Computed values

Compound & Space group & Case & Theory & 300 K Seebeck coefficient when doped to 1e+18 carriers per cubic centimeter [uV/K] & 300 K Seebeck coefficient when doped to 1e+19 carriers per cubic centimeter [uV/K] & 300 K Seebeck coefficient when doped to 1e+20 carriers per cubic centimeter [uV/K] & 300 K Seebeck coefficient when doped to 1e+21 carriers per cubic centimeter [uV/K] \\
\hline
Ca3P3N7 & P2/c & free holes & HSE06 + spin-orbit coupling & 647 & 449 & 256 & 83 \\